Computed values

Task: estimate the GGA-PBEsol result for MnFe2Pd3Ni6 (Pm).
Answer: net moment 1.19 μB per atom

Task: estimate the r²SCAN+rVV10 result for a 2D sheet of ordered In0.5Ga0.5S (R3m) (2 ML) (remark: doubtful).
Answer: electron affinity 4.09 eV

Q: What does PBE+D3(BJ) give for a 2D sheet of SnGeS2Te2 (remark: doubtful)?
A: The work function is 5.00 eV.

Q: What does GGA-PBE give for the (10-11) face of hexagonal GeSb2Te4 (R-3m) (film thickness 7.5 Å)?
A: The mean distance to the nearest neighbour is 2.841 Å, the distance between the film's outermost nuclei is 8.216 Å and the shortest distance between two atoms is 2.742 Å.